- LiAlTe2 [I-42d]: PBEsol static k value 8.4
- monoclinic intermetallic NiPd5 [C2/m]: r2SCAN theoretical E_gap 0.00 eV
- hexagonal cesium iron iodide CsFeI3 [P63/mmc], in the ferromagnetic phase: HISS highest spin moment of any atom 3.738 Bohr magnetons
- tetragonal intermetallic RuRh2Ga3 [P4/mmm]: PBEsol V/N 13.5 A^3/atom
- triclinic Fe2P2N3Br3 [P1]: TPSSh magnetic moment per atom 0.00 μB per atom
- LiTiRhSn [F-43m]: LDA ν_VRH 0.302, longitudinal acoustic velocity (polycrystalline average) 5.583 km s⁻¹, transverse wave speed cT in a polycrystalline solid 2.975 km s⁻¹, ΘD (elastic) 404.2 K
- cubic intermetallic ZrTiIr6 [Fm-3m], -0.8% uniaxial strain parallel to [001]: r2SCAN D(E) averaged from about 0.2 eV below to about 0.2 eV above EF 0.696 states/eV per atom, strain energy 0.927 meV/atom, axial stress under uniaxial loading (tensile positive) -2.404 GPa
- Mg4Ta2Ni3Pd3 [P4/mmm]: rev-vdW-DF2 V/N 14.9 A^3/atom
- orthorhombic Al2PSb [Fdd2], I-42d atomic arrangement: PBEsol theoretical E_gap 1.09 eV
- rhombohedral intermetallic Cu4Al3 [R3]: PBEsol V/N 12.7 A^3/atom
- Sr2FeWO6 [Fm-3m]: LDA+U theoretical E_gap 0.00 eV
- KRb5Cu2Br4 [C2/m]: PBEsol formation energy per atom -0.99 eV per atom
- tetragonal thallium iron fluoride Tl2FeF5 [P4/mmm]: r2SCAN formation energy per atom -2.30 eV per atom
- monoclinic Y2C3N6 [C2/m], ε_biax = +2.4% in the (001) plane, all other strains zero: r2SCAN strain energy 8.070 meV/atom, average of the two in-plane principal stresses (tension taken as positive) 4.416 GPa
- Ge2S3Te, ultrathin sheet: LDA D(E) averaged from about 0.2 eV below to about 0.2 eV above EF 0.250 states/eV per atom
- ZrGeO4 [I-4m2]: PBEsol GH 55.10 GPa, Young's modulus (Voigt–Reuss–Hill average) 150.0 GPa, C11 307.0 GPa, C12 100.5 GPa, C13 136.8 GPa